First-principles data

When the Si-O bond-breaking step in the aqueous etch of Si(CH₃)₃-OSiH₃ (low-k organosilicate glass cluster model) by two HF (adduct-free direct pathway, 1 M etchant as a preformed complex, 3 added explicit waters) is calculated with LC-ωPBE-D3(BJ)/SMD//B3LYP-D4 (remark: this method missed its lab check), the Gibbs free energy barrier at 25 °C (largest rise from the reactants or any preceding minimum) is 91.9 kJ/mol and the log10 of the pseudo-first-order Eyring rate constant per bond in s⁻¹ at 25 °C and 1 mol/L preassociated etchant is -3.3.

When the reaction PH2(tBu) → PH(tBu)* + H* (PH2(tBu) = (tert-butyl)phosphine) on OH-terminated amorphous Al₂O₃ (7.2 OH nm⁻²) (supercell area of 1.11 nm²) is calculated with r²SCAN+rVV10 (remark: this method missed its lab check on barriers; one patch of a glass that a learned potential made; the slab has a lower form), the energy barrier with respect to the adsorbed state is 2.56 eV and the transition-state energy relative to the separated reactants is 1.62 eV.

We ran HSE06 on r²SCAN geometries on a Zn atom (bonded to 5 O at 1.98 to 2.15 Å) in amorphous InGaZnO4 (defect-free, quenched sample 6) (remark: such values missed their lab check; a learned potential made the glass) and found that its ⁶⁷Zn quadrupolar coupling constant C_Q is 15.7 MHz.

We ran PBEsol on HSE06 geometries on a defect pair of a H interstitial and a F interstitial (Hᵢ–Fᵢ) in monoclinic ZrO₂ (P2₁/c, no. 14) (charge -1, spin 1/2, about C1 symmetry, nucleus: Zr with 7 O at 2.06 to 2.23 Å, 3.42 Å from the atom with the most spin) (remark: hardly checked against measurements for such a metal; this charge is never the stable one; much of the isotropic part may be the PAW potential's error; the isotropic part is numerically unsure by about 3 MHz; the orbital term is left out, and may be large; the isotropic part lacks core polarization) and found that its isotropic ⁹¹Zr HFCC is -1.56 MHz.

We ran RPBE//rev-vdW-DF2 on the reaction CH2CH* → CH2C* + H* on Si-terminated NiSi2(111) (remark: not checked against measurements) and found that its reaction energy at infinite separation of the adsorbed species is 0.73 eV.

We ran transition-state theory on rev-vdW-DF2//r²SCAN+rVV10 on the reaction O-SiMe2(NMe2)* + H2O + H2O → O-SiMe2(OH)* + HNMe2 + H2O (co-reactant's ligand exchange; following O-H* + SiMe2(NMe2)2 → O-SiMe2(NMe2)* + HNMe2; the grafted Si is bonded to one O of the surface) on hydroxylated (101) surface of α-cristobalite SiO₂, 4.9 OH nm⁻², all single silanols (surface supercell of 1.63 nm²) (remark: r2SCAN+rVV10 missed its lab check on barriers) and found that its log10 of the rate constant in s⁻¹ from the adsorbed state at 100 °C is 2.5, its log10 of the rate constant in s⁻¹ from the adsorbed state at 200 °C is 4.6, its log10 of the rate constant in s⁻¹ from the adsorbed state at 300 °C is 6.0 and its log10 of the rate constant in s⁻¹ from the adsorbed state at 400 °C is 7.0.

When an O atom (neighbours Ga at 1.92 Å (which has 4 O), Ga at 1.97 Å (5 O), In at 2.20 Å (6 O), In at 2.26 Å (5 O); 2.93 Å from the defect) at interstitial H (charge -1; as H on metal; nearest metals In at 1.9 Å, In at 1.9 Å, Ga at 2.7 Å, Zn at 3.0 Å and Zn at 3.0 Å) in amorphous multicomponent oxide with In, Ga and Zn cations in a mole ratio of 3:1:1 is calculated with HSE06 ΔSCF on r²SCAN geometries (remark: not checked against measurements; a learned potential made the glass; usually not the lowest form at this charge; includes a lasting rearrangement of the glass; without the cell's charged background, about 0.2 eV higher per unit of positive charge), the ΔBE(O 1s) relative to the O mean in the defect-free film is 0.72 eV.

When MnBr(CO)₃⁺ → CO⁺ + MnBr(CO)₂ (gas phase) is calculated with ωB97M-V//ωB97X-D3(BJ) (remark: not checked against measurements; far from the other functionals), the energy change on dissociation at 0 K is 8.02 eV.

When an O atom (bonded to 2 Ga and 1 Zn at 1.85 to 1.97 Å) in amorphous In-Ga-Zn oxide (In:Ga:Zn = 3:2:1) (defect-free, quenched sample 1) is calculated with LAK on r²SCAN geometries (remark: such values missed their lab check; a learned potential made the glass), the NQCC C_Q for ¹⁷O is 3.47 MHz.

We ran transition-state theory on HSE06-D3(BJ)//r²SCAN+rVV10 on the etch step (*Ge)GeF3 + HF(g) → *GeH + GeF4(g) (HF breaking the last Ge-Ge back bond; once the site has reacted with 2 HF) on germanium (100) surface in the 2×1 reconstruction with one hydrogen atom at each end of every dimer (in-plane cell area of 1.28 nm²) (remark: r2SCAN+rVV10 missed its lab check on barriers; a lower path may exist) and found that its log10 of the reaction rate per free site in s⁻¹ from the gas phase at 1 Torr and 25 °C is -27.8, its log10 of the reaction rate per free site in s⁻¹ from the gas phase at 1 Torr and 250 °C is -14.7, its log10 of the reaction rate per free site in s⁻¹ from the gas phase at 1 Torr and 600 °C is -7.6, its log10 of the rate constant in s⁻¹ for reaction from the adsorbed state at 25 °C is -23.4, its log10 of the rate constant in s⁻¹ for reaction from the adsorbed state at 250 °C is -8.1 and its log10 of the rate constant in s⁻¹ for reaction from the adsorbed state at 600 °C is 0.1.

When the reaction cyclo[CCHCHCHCH]* → CHCHCHCHC* on Ru/Si-terminated CsCl-type RuSi(110) is calculated with rev-vdW-DF2 (remark: not checked against measurements; the surface itself rearranges), the reaction energy at infinite separation of the adsorbed species is 0.21 eV.

We ran HSE06 on r²SCAN geometries on crystalline InGaZnO₄ (R3m) at a substitutional Nb doping level of 3.1×10²¹/cm³ (In-site fraction 25%) (crystal with Ga and Zn in separate layers, periodic array of neutral dopants, at the undoped r2SCAN lattice, site symmetry 3m, no spin-orbit coupling) (remark: not checked against measurements; another form is close in energy, and other methods may prefer it; its carriers are neither clearly free nor bound; the conduction band edge is ill-defined) and found that its dopant-induced energy shift of the lowest level arising from conduction-band-edge splitting in the majority-spin channel is -0.179 eV, its spectral weight (lowest level of the split CB edge, majority spin) is 45 %, its energy change from undoped to doped crystal for the second-lowest majority-spin sublevel of the conduction band minimum is 0.282 eV and its spectral weight of the second-lowest level into which the conduction band edge splits (majority spin) is 50 %.

We ran DFT-PBEsol on the band of the Ge-Si stretch of SiH2 bonded to Ge and Si (mixed with the motion of the slab's own bonds; one mode per cell) at the reacting site after the step Si2H6(g) → Si2H5* + H* (at the two atoms of one dimer (bare Si and bare Ge)) on clean 2×1-reconstructed Si(001) surface (simulation cell of 2.4 nm²) (remark: the product may have lower forms) and found that its ⟨d⟩ of the stretching bonds is 2.383 Å.

We ran ωB97X-D3(BJ) on gaseous Mo(EtCp)(CO)2(NO)⁺ (doublet, cation of: dicarbonyl(ethylcyclopentadienyl)(nitrosyl)molybdenum) and found that its Hirshfeld partial charge on molybdenum is 0.48 e, its net Hirshfeld charge on the ethylcyclopentadienyl (EtCp) ligand is 0.29 e, its charge per CO ligand (Hirshfeld) is 0.13 e, its Hirshfeld charge on the nitrosyl ligand is -0.03 e, its spin population (Hirshfeld) of the molybdenum atom is 0.84 and its Hirshfeld spin population on the ethylcyclopentadienyl ligand is 0.09.

When an O atom (bonded to 3 Ga; 2.96 Å from the defect) at interstitial H (charge -1; as a hydroxyl; nearest metals Ga at 2.4 Å, Ga at 2.6 Å, Ga at 2.6 Å, Ga at 2.8 Å and Zn at 2.8 Å) in amorphous Ga-Zn mixed oxide with a molar Ga-to-Zn ratio of 5:1 is calculated with DFT (r2SCAN) (remark: not checked against measurements; a learned potential made the glass; it may ionize in a larger cell; metals trap two of the electrons, and in HSE06 such forms are almost never as stable as charge +1; includes a lasting rearrangement of the glass; without the cell's charged background, about 0.2 eV higher per unit of positive charge; with the core hole its sign may differ), the O 1s binding energy shift without final-state effects, relative to the O average in the defect-free film is -0.09 eV and the O 1s binding energy shift in the initial-state approximation, relative to the same atom without the defect is -0.48 eV.

We ran r²SCAN+rVV10 on a (110) superlattice of rutile TiO2 and SiO2 (1 and 3 cation planes in turn, stress-free, space group Pmm2, the ideal rutile cell's axes a ≤ b) (remark: this method missed its lab check; undoped rutile TiO2 comes out much too soft) and found that its soft-mode frequency ωs in the a direction is 352 cm-1, its soft TO mode frequency for E ∥ b is 352 cm-1, its soft-mode wavenumber along c is 140 cm-1, its ratio of the soft-mode dielectric strength to the ionic permittivity along a is 0.38, its Δε_soft/ε_ion along b is 0.38 and its c-axis soft-mode contribution normalized to the c-axis ionic dielectric constant is 0.15.

We ran ωB97M-V//ωB97X-D3(BJ) on the gas-phase dissociative ionization e⁻ + TaCl4(OMe) → TaCl4⁺ + OCH3 + 2 e⁻ (remark: not checked against measurements) and found that its minimum energy thermochemically required for the reaction at 0 K is 11.20 eV.

When electron-impact ion-pair formation from gas-phase ZrCl₂I giving ZrCl₂⁺ and I⁻ is calculated with r²SCAN-D4//ωB97X-D3(BJ) (remark: not checked against measurements), the minimum energy thermochemically required for the reaction at 0 K is 8.00 eV.

We ran r²SCAN on r²SCAN+rVV10 geometries on an O atom (bonded to C, and to Rh of the surface; one of 3 alike) of intact adsorbed dicobalt hexacarbonyl tert-butylacetylene on bare Rh(111) (coverage 1.01 per nm²) (remark: at best metastable, as a reacted form is lower) and found that its ground-state Bader charge of O is -1.11 e, its O Bader charge (core-hole state, incl. hole charge) is -0.75 e, its adsorbate's uptake of Bader electrons in response to core ionisation (overstates the charge transfer) is 0.90 and its difference between the highest and lowest initial-state O 1s shifts of like atoms is 0.32 eV.

We ran r²SCAN+rVV10 on the reaction Hf-N-H* + BCl3 → Hf-N-BCl2* + HCl (next cycle's ligand exchange; following N-H* + HfCl4 → N-HfCl3* + HCl and then N-HfCl3* + NH3 → N-HfCl2(NH2)* + HCl and then N-HfCl2(NH2)* + NH3 → N-HfCl(NH2)2* + HCl and then N-HfCl(NH2)2* + NH3 → N-Hf(NH2)3* + HCl; the grafted Hf is bonded to one N and two NH2 of the surface) on β-Si₃N₄(0001) surface with 6.0 NH₂/nm² and 6.0 NH/nm² (surface supercell of 1.50 nm²) and found that its zero-point correction to the activation barrier (from an intermediate) is -0.16 eV, its zero-point energy correction to the transition-state energy relative to the separated reactants is 0.09 eV, its ΔZPE_ads before reaction is 0.11 eV and its zero-point correction to ΔE_rxn, from the separated reactants to the separated products is -0.09 eV.

We ran PBE0-D3(BJ)//ωB97X-D3(BJ) on the gas-phase dissociation NiCl(OH) → NiCl + OH (remark: not checked against measurements) and found that its 0 K bond dissociation energy is 3.74 eV.

We ran r²SCAN+rVV10 on Mo at the Sn position (Mo_Sn) in α-SnO (remark: the spin is unsure) and found that its no. of unpaired e⁻ (charge +1) is 3, its no. of unpaired e⁻ (charge 0) is 4, its Mo local moment for q = +1 (PAW sphere) is 2.35 μB and its Mo local moment for q = 0 (PAW sphere) is 2.92 μB.

We ran RPBE on rescaled rev-vdW-DF2 geometries on B out-diffusion at the stepped Mo(321) surface (B coverage 1.8 nm⁻², lowest-energy subsurface site (depth ≤ 2.15 Å) → lowest-energy adsorption site) (remark: not checked against measurements) and found that its overall energy barrier without zero-point correction is 1.04 eV.

We ran HSE06 on r²SCAN geometries on an O atom (bonded to 1 In, 2 Ga and 1 Zn; 2.84 Å from the defect) at interstitial H (charge -1; as H on metal; nearest metals Ga at 1.6 Å, Zn at 1.9 Å, Zn at 2.3 Å, In at 3.0 Å and Zn at 3.2 Å) in amorphous multicomponent oxide with In, Ga and Zn cations in a mole ratio of 1:1:2 (remark: such values missed their lab check; a learned potential made the glass; usually not the lowest form at this charge; includes a lasting rearrangement of the glass) and found that its NQCC C_Q for ¹⁷O is 3.48 MHz.

When an O atom (neighbours Ga at 1.82 Å (which has 4 O), In at 2.10 Å (6 O), In at 2.17 Å (3 O); 2.78 Å from the defect) at an O vacancy holding one H (charge 0; as H on metal; the missing O was bonded to 2 Ga and 1 Zn; nearest metals Zn at 2.1 Å, In at 2.1 Å, In at 2.5 Å, Ga at 3.2 Å and Ga at 3.6 Å) in amorphous In-Ga-Zn oxide (In:Ga:Zn = 2:3:1) is calculated with DFT (r2SCAN) (remark: not checked against measurements; a learned potential made the glass; this form is never the stable one in HSE06), the oxygen-17 isotropic hyperfine coupling (HFC) is -65.8 MHz, the ¹⁷O hyperfine tensor eigenvalue closest to zero is -55.8 MHz, the principal ¹⁷O HFCC (middle in magnitude) is -55.9 MHz and the principal ¹⁷O hyperfine coupling constant of largest magnitude is -85.5 MHz.

When an O atom (bonded to O, and to Al of the surface; one of 2 alike) of intact adsorbed O3 on Al(111) (clean surface) (areal coverage of 0.91 per square nanometer) is calculated with r²SCAN ΔSCF on r²SCAN+rVV10 geometries (remark: its lab check passed, but had no case like this; at best metastable, as a reacted form is lower), the EB(O 1s) (EF = 0, calibrated to one experimental line) is 530.79 eV.

When the nearest metal to an H on metal at an O vacancy holding one H (charge -1; with two electrons trapped on metals) in amorphous In-Ga mixed oxide with a molar In-to-Ga ratio of 1:1 is calculated with LAK ΔSCF on r²SCAN geometries (remark: not checked against measurements; a learned potential made the glass; without the cell's charged background, about 0.2 eV higher per unit of positive charge; some sites may ionize in a larger cell; most sites are probably less stable than at charge +1), the Ga 2p BE shift vs. the defect-free film's Ga mean (average of 7 Ga sites) is -0.10 eV, the lowest Ga 2p binding energy shift among 7 Ga sites with respect to the Ga average in the defect-free film is -0.39 eV and the Eb(Ga 2p, highest of 7 Ga sites) − Eb(Ga 2p, defect-free film mean) is 0.14 eV.

We ran LAK on r²SCAN geometries on a Zn atom (bonded to 3 O; to 4 O without the defect; 2.80 Å from the defect) at an O vacancy (charge +2; the missing O was bonded to 4 Zn; nearest metals Zn at 2.3 Å, Zn at 2.7 Å, Zn at 2.8 Å, Zn at 3.4 Å and Zn at 3.7 Å) in amorphous Ga-Zn mixed oxide with a molar Ga-to-Zn ratio of 1:5 (remark: such values missed their lab check; a learned potential made the glass) and found that its ⁶⁷Zn quadrupolar coupling constant C_Q is 43.7 MHz.

When dissociative ionization of gaseous Co(CO)₂(NO)(OH₂) by electron impact to give Co(CO)₂(NO) + H₂O⁺ + 2 e⁻ is calculated with r²SCAN-D4//ωB97X-D3(BJ) (remark: not checked against measurements), the minimum energy thermochemically required for the reaction at 0 K is 12.96 eV.

When tetragonal Al-V compound Al₃V (I4/mmm, no. 139) (stoichiometric, D0_22 structure) is calculated with PBEsol + transition-state theory with r²SCAN vibrations (remark: the same calculation in r2SCAN missed its lab check on diffusion in compounds; a lower path may exist), the local Arrhenius slope −kB ∂ln D/∂(1/T) at 300 °C for net-transport, non-tracer D of V along c is 4.08 eV, the lg D of V parallel to c at 100 °C, mass-transport diffusivity rather than tracer diffusivity, D in cm² s⁻¹ is -54.6, the lg D of V parallel to c at 300 °C, mass-transport diffusivity rather than tracer diffusivity, D in cm² s⁻¹ is -35.4 and the lg D of V parallel to c at 400 °C, mass-transport diffusivity rather than tracer diffusivity, D in cm² s⁻¹ is -30.0.

When a Cl atom (bonded to Ti, and to Hf of the surface; one of 2 alike) of intact adsorbed TiCl4 on hydroxylated m-HfO₂(1̄11) with terminal and bridging OH coverages of 2.3 and 2.3 nm⁻² (areal coverage of 0.76 per square nanometer) is calculated with HSE06 ΔSCF on r²SCAN+rVV10 geometries (remark: not checked against measurements; a bond of the surface opens), the chemical shift ΔEb of the chlorine 2p3/2 binding energy relative to chlorine bonded to titanium in TiCl₄ vapour is -2.14 eV.

We ran r²SCAN+rVV10//rev-vdW-DF2 on the reaction NiCl₂* + Si* → NiCl* + SiCl* on Ni-terminated δ-Ni₂Si(100) (axes b < a < c) (remark: the same calculation in rev-vdW-DF2 missed its lab check; the surface itself rearranges; the saddle is only one stage's, and another may be higher; DFT didn't follow the whole path) and found that its reaction barrier referenced to the separately adsorbed reactants is 0.23 eV.